Computed values

Compound & Space group & Theory & V/N [Å³ per atom] \\
\hline
monoclinic La$_3$YO$_6$ & Cm, #8 & HSE & 15.6 \\